DFT results

According to B1WC, Cd2SeTe [P3m1] has a calculated smallest direct gap of 1.005 eV. According to DFT (r2SCAN), HfNbNi [Ima2] has a calculated band gap of 0.00 eV. At the hybrid DFT (HSE06) level, VWPt2 [Cmmm] shows a bulk modulus of 302 GPa. According to DFT (LDA), RbKGaF5 [Pmmm] has a formation energy of -2.97 eV/atom.